Simulation summary

ClMg2P (R3m), Se_Cl center, at a (0001) biaxial strain of +1.2% (ordered structure's axes), site fraction 1/7 by PBEsol (remark: doubtful) → cell spin magnetic moment 0.000 Bohr magnetons, largest single-site spin moment (m_max) 0.000 Bohr magnetons
PdNiBiSb (palladium nickel bismuth antimonide) (P3m1), (11-20) face, 4.1 Å thin film by PET-OMat-S (machine-learned potential) → surface energy γ 0.5 J m⁻²
NaAgCl2 (sodium silver chloride) (P4/mmm) by LDA → reciprocal of the direction-averaged inverse hole effective mass 0.630 m₀
InGaAl2Sb4 (indium gallium aluminum antimonide) (P-4m2), Ge_Sb center (next to 2 Al and 2 In), dopant: Ge, 6.25% by PBE → unit cell dimension a 4.436 Å, c 12.67 Å, average distance from the impurity site to the 4 nearest atoms 2.588 Å, change in average atomic volume -1.319 %
Ni (Fm-3m), (111) surface, 8.0 Å film by WC → magnetic moment per atom 0.6 μB per atom
CsKBr2, (11-20) film, about 7 Å thick by PBEsol → electron affinity (EA) 1.6 eV
MnCoSn2O6 (manganese cobalt tin oxide) (R3) by PET-OMat-S (machine-learned potential) (remark: not the ground state) → transverse wave speed cT in a polycrystalline solid 3.392 km/s, θD from the mean sound velocity 493.2 K
GaP (gallium phosphide), (110) face, 7.7 Å thin film by SCAN (remark: doubtful: it includes the strain energy of another functional's geometry) → surface energy γ 0.9 J m⁻²; vs lab value: surface energy 0.94 J/m² ((110) face, fracture energy, fracture experiments)